optB88-vdW//r2SCAN+rVV10 predicts that the reaction hexyne → C6H9* + H* (by C-H scission, with the H going to the surface's N; hexyne = 3-hexyne) on uncovered cubic TaN(100) in a distorted form (supercell area of 1.54 nm²) (remark: r2SCAN+rVV10 missed its lab check on barriers; a structure isn't fully relaxed; its electronic state is in doubt; the ideal slab's distortion is peculiar to this cell) has a ΔE‡ (from the adsorbed state) of 1.55 eV and an apparent barrier (transition state vs. separated reactants) of -0.69 eV.